Crystal	Space group	Theory	Result
Ba2Pt2O5	P21/m	r2SCAN+U	volume per atom 16.7 Å3/atom
RbCuGaAlS4	C2/c	r²SCAN	bulk modulus K 46 GPa
orthorhombic CaSc₂SiS₂	Cmcm, #63	r²SCAN	bulk modulus K 84 GPa
trigonal Li₄MgZr₃N₆	P3, #143	r²SCAN	volume per atom 11.0 Å3/atom